Task: estimate the GAM result for Ag$_2$Cl$_3$Cs (Immm).
Answer: lowest optical phonon at the zone centre (negative if imaginary) 24.14 cm⁻¹, mean electronic relative permittivity 3.127 and long-wavelength refractive index (mean over directions) 1.768

Q: What does HSE06 give for HfFeNiSi2 (I-4m2) (-1.6% uniaxial strain along [001])?
A: The lowest optical phonon at the zone centre (negative if imaginary) is 136.4 cm⁻¹.